Q: What does DFT-r2SCAN give for orthorhombic Ca2NbN3 (Cmce, no. 64)?
A: The electron density of states mass is 0.71 m_e, the effective density of conduction states at 300 K is 1.5e+19 per cm³, the distance to the next conduction band is 0.40 eV, the hole mass is 0.92 m_e, the hole density of states mass is 2.1 m_e and the effective density of valence states at 300 K is 7.8e+19 per cm³.

Task: estimate the r²SCAN+rVV10 result for CuInHfTe3 (P21/m).
Answer: distance to the next valence band 0.08 eV